Relaxed structures from a DFT study of Nb on Mo's site next to a vacancy of S in MoS2 (P63/mmc); 2H polytype, at the measured lattice

They can include metastable forms, forms that only their symmetry keeps from distorting, and reference structures, such as a clean host or a free molecule. Many lattices were held, and may come from another functional. Learned potentials proposed many of the starting structures, and made any amorphous part.

A supercell with the defect (39 Mo, 1 Nb and 79 S atoms, charge -1), relaxed in r2SCAN:
119
Lattice="12.676 0 0 1.5845 -2.7444 -12.324 1.5845 13.7222 0" pbc="T T T"
S 3.168 -1.788 -10.809
S 6.327 -1.813 -10.799
S 9.516 -1.813 -10.798
S 12.673 -1.789 -10.807
S 4.668 0.922 -10.781
S 7.921 0.915 -10.813
S 11.175 0.921 -10.78
S 3.12 3.606 -10.79
S 12.722 3.605 -10.789
S 6.328 3.656 -10.819
S 9.516 3.655 -10.819
S 4.743 6.397 -10.817
S 7.923 6.406 -10.823
S 11.099 6.396 -10.816
S 14.258 6.385 -10.797
S 3.165 9.155 -10.811
S 6.336 9.156 -10.816
S 9.508 9.157 -10.812
S 12.676 9.152 -10.81
Mo 7.921 -0.909 -9.254
Mo 6.327 1.835 -9.26
Mo 9.516 1.834 -9.259
Mo 4.745 4.568 -9.261
Mo 7.922 4.574 -9.271
Mo 11.098 4.567 -9.26
Mo 3.167 7.319 -9.259
Mo 6.337 7.318 -9.268
Mo 9.509 7.318 -9.266
Mo 12.672 7.318 -9.257
Mo 4.753 10.066 -9.26
Mo 7.92 10.067 -9.258
Mo 11.092 10.068 -9.256
Mo 14.258 10.066 -9.257
Mo 4.744 -0.895 -9.236
Mo 11.098 -0.895 -9.235
Nb 1.583 -0.85 -9.217
Mo 3.119 1.831 -9.192
Mo 12.723 1.831 -9.191
Mo 14.259 4.556 -9.228
S 4.744 0.939 -7.682
S 7.921 0.927 -7.708
S 11.098 0.938 -7.681
S 3.182 3.656 -7.671
S 6.337 3.663 -7.715
S 9.504 3.663 -7.714
S 12.662 3.656 -7.67
S 4.755 6.403 -7.71
S 7.921 6.403 -7.715
S 11.087 6.401 -7.708
S 14.26 6.412 -7.697
S 6.336 9.145 -7.709
S 9.505 9.147 -7.707
S 12.675 9.149 -7.703
S 3.169 9.154 -7.71
S 4.755 11.884 -7.668
S 7.923 11.896 -7.698
S 11.087 11.898 -7.697
S 14.257 11.885 -7.667
S 1.584 0.953 -7.612
S 1.585 -0.915 -4.634
S 4.754 -0.914 -4.634
S 7.923 -0.914 -4.635
S 11.091 -0.914 -4.634
S 3.17 1.829 -4.633
S 6.338 1.83 -4.633
S 9.507 1.829 -4.634
S 12.675 1.827 -4.635
S 1.586 4.574 -4.637
S 4.755 4.574 -4.634
S 7.922 4.573 -4.635
S 11.09 4.574 -4.638
S 3.17 7.318 -4.636
S 6.338 7.318 -4.636
S 9.507 7.318 -4.636
S 12.677 7.318 -4.637
S 4.753 10.063 -4.635
S 7.923 10.063 -4.636
S 11.092 10.063 -4.636
S 14.261 10.062 -4.635
Mo 1.584 0.916 -3.078
Mo 4.754 0.916 -3.077
Mo 7.923 0.916 -3.078
Mo 11.092 0.916 -3.078
Mo 3.169 3.659 -3.079
Mo 6.339 3.66 -3.078
Mo 9.508 3.66 -3.079
Mo 12.676 3.659 -3.085
Mo 1.584 6.403 -3.08
Mo 4.754 6.404 -3.079
Mo 7.923 6.403 -3.08
Mo 11.092 6.403 -3.081
Mo 3.169 9.147 -3.079
Mo 6.338 9.148 -3.08
Mo 9.508 9.148 -3.081
Mo 12.676 9.147 -3.08
Mo 4.754 11.893 -3.079
Mo 7.923 11.893 -3.08
Mo 11.092 11.893 -3.079
Mo 14.26 11.893 -3.079
S 3.168 1.832 -1.522
S 6.338 1.831 -1.522
S 9.508 1.832 -1.523
S 12.676 1.835 -1.524
S 1.581 4.572 -1.525
S 4.752 4.574 -1.523
S 7.925 4.574 -1.524
S 11.096 4.572 -1.525
S 3.168 7.317 -1.525
S 6.339 7.319 -1.525
S 9.509 7.317 -1.526
S 12.676 7.317 -1.525
S 1.584 10.062 -1.524
S 4.753 10.063 -1.525
S 7.923 10.063 -1.526
S 11.092 10.062 -1.525
S 3.168 12.809 -1.524
S 6.338 12.808 -1.524
S 9.507 12.808 -1.524
S 12.676 12.808 -1.524
